DFT results

Q: What does r2SCAN+U give for CoNi3CaO8 (R-3m, No. 166)?
A: The enthalpy of formation is -1.30 eV atom⁻¹.

Task: estimate the r2SCAN result for Zn7Cu11Pd2 (P4/mmm, No. 123).
Answer: enthalpy of formation -0.17 eV atom⁻¹

Task: estimate the r2SCAN result for SnLa2O5 (Pnma, No. 62).
Answer: enthalpy of formation -3.04 eV atom⁻¹

Q: What does r2SCAN give for Ga2Zn4As3I5 (Pmm2, No. 25)?
A: The enthalpy of formation is -0.51 eV atom⁻¹.

Task: estimate the r2SCAN+rVV10 result for MgSb2B2F14 (R3, No. 146).
Answer: enthalpy of formation -2.94 eV atom⁻¹

Task: estimate the r2SCAN result for Cr3N (C2221, No. 20).
Answer: enthalpy of formation -0.27 eV atom⁻¹

Task: estimate the r2SCAN result for Li2Zr5N7 (C2/m).
Answer: enthalpy of formation -1.73 eV atom⁻¹

Q: What does r2SCAN give for δ-WO3?
A: The enthalpy of formation is -2.31 eV atom⁻¹.
Experiment gives it a formation enthalpy of -843 kJ/mol (triclinic).

Q: What does r2SCAN give for LaNiN (P42/mmc)?
A: The enthalpy of formation is -0.95 eV atom⁻¹.

Q: What does r2SCAN give for Y3Ta3OsIr4PtSb6 (Pmm2)?
A: The enthalpy of formation is -0.86 eV atom⁻¹.

Task: estimate the r2SCAN result for Os3WB8 (P63/mmc, No. 194).
Answer: enthalpy of formation -0.32 eV atom⁻¹

Q: What does r2SCAN give for Pt3NiH2 (P-3m1, No. 164)?
A: The enthalpy of formation is -0.01 eV atom⁻¹.

Task: estimate the r2SCAN result for Hf4C3N (Pm-3m, No. 221).
Answer: enthalpy of formation -1.35 eV atom⁻¹

Q: What does r2SCAN+U give for NiGe2SiO7 (P1)?
A: The enthalpy of formation is -2.08 eV atom⁻¹.

Task: estimate the r2SCAN result for MoV3NbZr (R3m, No. 160).
Answer: enthalpy of formation -0.06 eV atom⁻¹

Task: estimate the r2SCAN result for HgMg2BiNa7TeO12 (P2, No. 3).
Answer: enthalpy of formation -1.74 eV atom⁻¹